formula	functional	work of separation W_sep [J m-2]	shortest interatomic distance across the interface [Å]	interface dipole Δ [eV]
Pm-3m TlCl(110) on I-42d CuAlSe2(110)	r2SCAN+rVV10	0.55	2.25	-1.47